With r²SCAN+rVV10, we obtain for a P6$_3$/mmc Ti$_2$GaC(0001)/Fm-3m LuS(100) stack a W$_{sep}$ of 2.39 J m-2, a shortest interfacial contact distance of 2.59 angstrom and a contact potential difference Φ(Ti$_2$GaC) − Φ(LuS) of 2.30 eV.
With r²SCAN+rVV10, we obtain for a Pbcm CaNb$_2$O$_4$(010)/Fm-3m Rb$_2$Te(111) stack a W$_{sep}$ of 0.970 J m-2, a shortest interfacial contact distance of 2.63 angstrom and a potential step due to the interface dipole of 1.36 eV.
With r²SCAN+rVV10, we obtain for K2PtCl6(111) (Fm-3m) with a K3As(10-10) (P63/mmc) overlayer a W$_{sep}$ of 1.77 J m-2, a shortest interfacial contact distance of 2.92 angstrom and a potential step due to the interface dipole of -2.82 eV.
With r²SCAN+rVV10, we obtain for I4/mmm Ba4Sb2O(001) on I-4 Cu2ZnSnS4(100) a W$_{sep}$ of 1.05 J m-2, a shortest interfacial contact distance of 2.52 angstrom and a potential step due to the interface dipole of -1.72 eV.
With r²SCAN+rVV10, we obtain for a Fd-3m LaNi$_2$(110)/Pnma TiSi(110) stack a W$_{sep}$ of 3.49 J m-2, a shortest interfacial contact distance of 2.30 angstrom and a contact potential difference Φ(LaNi$_2$) − Φ(TiSi) of -1.43 eV.
With r²SCAN+rVV10, we obtain for a Cmcm ScGe(001)/Pm-3m TiRe(110) stack a W$_{sep}$ of 3.35 J m-2, a shortest interfacial contact distance of 2.49 angstrom and a contact potential difference Φ(ScGe) − Φ(TiRe) of -1.03 eV.
With r²SCAN+rVV10, we obtain for P-3m1 SnS2(0001) on P63/mmc MoTe2(0001) a W$_{sep}$ of 0.303 J m-2, a shortest interfacial contact distance of 3.86 angstrom and a potential step due to the interface dipole of 0.271 eV.
Calculations on a P6$_3$/mmc SrCuAs(10-12)/I-42d CuInSe$_2$(110) stack with r²SCAN+rVV10 yield a W$_{sep}$ of 1.24 J m-2, a shortest interfacial contact distance of 2.35 angstrom and a potential step due to the interface dipole of -1.49 eV.